First-principles data

## amorphous SiO2 with 4.1 OH per nm², etch step (*O)SiF3 + Cl2(g) → *OCl + SiClF3(g) (Cl2 breaking the last Si-O back bond; once the site has reacted with 1 HF), at the Si that starts bonded to F at 1.56, F at 1.57, F at 1.58 and O at 1.59 Å, whose 1.59 Å bond breaks, 1.45 nm² cell
HSE06-D3(BJ)//r2SCAN+rVV10 results
remark: one patch of a glass that a learned potential made; one site of one small amorphous model; the surface is metastable, as it has a lower form
lowest unoccupied energy level of the slab relative to vacuum after the reaction step and removal of any gaseous product: -2.57 eV

## diamond(111), with one H on each top C atom, etch step (*C)2CH2 → the surface without it + CH2(g) (CH2 leaving; once the site has reacted with 1 H2), 0.88 nm² cell
r2SCAN+rVV10 results
remark: its k-points omit Γ, so the gap may be too wide
lowest unoccupied energy level of the slab relative to vacuum after the reaction step and removal of any gaseous product: -1.22 eV

## H-covered Ge(111) with one adatom bound to each topmost Ge, etch step (*Ge)GeHCl2 + HCl(g) → *GeH + GeHCl3(g) (HCl breaking the last Ge-Ge back bond), simulation box with 1.25 nm² in-plane area
HSE06-D3(BJ)//r2SCAN+rVV10 results
remark: its k-points omit Γ, so the gap may be too wide
lowest unoccupied energy level of the slab relative to vacuum after the reaction step and removal of any gaseous product: -3.05 eV